Simulation summary

compound & symmetry & functional & net magnetization [μB per atom] \\
\hline
NaLiHgO₂ (sodium lithium mercury oxide) & P4/nmm & r²SCAN & 0.00 \\
YNiAl4Ge2 & R-3m & r²SCAN & 0.00 \\